| compound | symmetry | theory | computed least direct gap [eV] |
|---|---|---|---|
| CsAuHg | Cmcm | DFT-PBE | 1.06 |
| CaMg2AsP | P3m1 | DFT-HSE06 | 2.83 |